First-principles data

Q: What does DFT (r2SCAN) give for a (110)-oriented surface of Ba3LaAg4 [No. 123] (11.1 Å film)?
A: The average nearest-neighbor distance ⟨dNN⟩ is 3.238 Å, the separation of the film's two opposite outermost atomic planes is 9.090 Å and the smallest interatomic separation is 3.043 Å.

Task: estimate the DFT-PBEsol result for Li2BeGeSe4 [No. 82].
Answer: electron effective mass m* 0.65 m₀

Task: estimate the DFT-PBEsol result for Cs2TeCl4I2 [I4/mmm].
Answer: θD from elastic constants 112.1 K

Q: What does DFT (r2SCAN) give for neutral Va_Cd (site 5 of 6) in Cd6SSeTe4 [No. 8] (24-atom cell, from the pure elements)?
A: The formation enthalpy is 3.41 eV.

Task: estimate the HISS result for Pb_Sn in Be2Sn2PAs3 [No. 5] (6.25% Pb).
Answer: theoretical largest gap near EF 1.592 eV and theoretical occupied-unoccupied gap 1.592 eV

Task: estimate the hybrid DFT (HSE06) result for a (110)-oriented surface of Zn2SnSiN4 [No. 31] (8.4 Å film).
Answer: electron affinity χ 3.47 eV

Task: estimate the SevenNet-l3i5 (machine-learned potential) result for NiBiTe [No. 156] (remark: without LO-TO splitting).
Answer: highest optical phonon frequency at Γ 176 cm⁻¹

Q: What does r²SCAN+D3(BJ)-ATM give for Mg2Sn5 [No. 127] (remark: doubtful)?
A: The average DOS within approximately ±0.4 eV of the Fermi level is 0.427 states/eV per atom.